Computed values

Formula  Symmetry  System  Functional  Remark  E_f [eV/atom]
ZrMoO4  Cmmm, #65  -  DFT-PBEsol  -  -2.57
TaTiCoRu5  Pm  -  DFT-PBEsol  -  -0.16
Co6HfZrTiSi6  Fmm2, #42  -  DFT (r2SCAN)  -  -0.67
ordered TiS1.5Te0.25Se0.25  Cm, #8  -  r²SCAN+D3(BJ)  -  -1.45
BaLaSi2  Cmcm, #63  -  r²SCAN+rVV10  doubtful: it includes the strain energy of another functional's geometry  -0.69
MgMnIn4Se8  R3m, #160  -  PET-OMat-S (machine-learned potential)  -  -0.60
Zr3TaTe8  R-3m, #166  2D form, 1-layer-thick film  HSE06+D3(BJ)  doubtful: it includes the strain energy of another functional's geometry  -0.65
ordered ScZr0.5Ti1.5NbC4  C2/m, #12  -  DFT-PBEsol  -  -0.76
La2PtCuGe4  Amm2, #38  -  PET-MAD-S 1.6 (machine-learned potential)  -  -0.82
Lu4HfN4  I4/m, #87  -  PET-OMat-S (machine-learned potential)  -  -1.66
FeCo2Ge2  Pmma, #51  -  DFT (LDA)  doubtful: it includes the strain energy of another functional's geometry  -0.25
Ba4Sr4SiGe3  P-43m  -  r²SCAN-L  doubtful: it includes the strain energy of another functional's geometry  -0.53
Rh3Cu2Ag2  Cmcm, #63  -  MACE-MPA-0 (machine-learned potential)  -  0.15
Y3ScAl2N6  C2/m, #12  -  r²SCAN+D3(BJ)  doubtful: it includes the strain energy of another functional's geometry  -1.65
ordered Hf0.6Zr0.4S0.2Se1.8  Cm, #8  -  PET-OMat-S+D3(BJ) (machine-learned potential)  -  -1.38
SnGeO3  Cmcm, #63  -  r²SCAN+D3(BJ)  -  -1.50
VTi3C3N  R3m  -  MS-B86bl  doubtful: it includes the strain energy of another functional's geometry  -1.01
ZrNi6Si4  P-6m2, #187  -  AM05  doubtful: it includes the strain energy of another functional's geometry  -0.76
Ba2Cu6P3  P-62m, #189  -  BEEF-vdW  doubtful: it includes the strain energy of another functional's geometry  -0.46
ordered HfTe0.5S1.5  P-3m1, #164  -  HSE06+D3(BJ)  doubtful: it includes the strain energy of another functional's geometry  -1.62
PtCu4Ag  C2/m, #12  -  PET-OMAD-S (machine-learned potential)  -  -0.04
V3Te2Se4  Cm  -  r²SCAN+D3(BJ)  -  -0.65
TiNbSe  P4/nmm, #129  2D form, 1-layer-thick film  MS-B86bl  doubtful: it includes the strain energy of another functional's geometry  -0.76
ordered TiRhAs0.25P0.75  P-43m, #215  -  hybrid DFT (HSE06)  -  -1.21